Simulation summary

With PBEsol on r2SCAN geometries, we obtain for Pd on Cu's site in amorphous Cu50Ta50 (mean over sites) (remark: not checked against measurements; a learned potential made the glass; only 2 sites gave a value; sites were chosen for an easy hop of the host's atom) a binding energy to a neighbouring Cu vacancy (positive if they attract) of 0.02 eV and a barrier to hop into a neighbouring Cu vacancy of 0.65 eV.